At the MACE-MPA-0 (machine-learned potential) level, W4Ir3RhNi16 in P-43m shows an average volume per atom of 12.0 Å³/atom.